Computed values

formula, case, theory, result
MoO₃Cl₂(H₂O)²⁻ (aq), "distorted octahedron, spin multiplicity 1", B3LYP-D4/C-PCM with no outer waters, internuclear distance of the Mo–Cl bond 2.661 Å; shortest bond length from Mo to oxo 1.735 Å; longest bond length from Mo to oxo 1.742 Å; d(Mo–OH2) 2.428 Å
[MoO₂Cl₂(H₂O)₂] species in an aqueous medium, "distorted octahedron, spin multiplicity 1", B3LYP-D4/C-PCM with no outer waters, internuclear distance of the Mo–Cl bond 2.365 Å; d(Mo–O_oxo) 1.688 Å; d(Mo–OH2) 2.357 Å
MoO₂Cl(OH)₂²⁻ (aq), "trigonal bipyramidal, doublet", B3LYP-D4/C-PCM with no outer waters, internuclear distance of the Mo–Cl bond 2.611 Å; d(Mo–O_oxo) 1.763 Å; shortest molybdenum–hydroxide bond length 1.998 Å; longest Mo–OH bond length 2.015 Å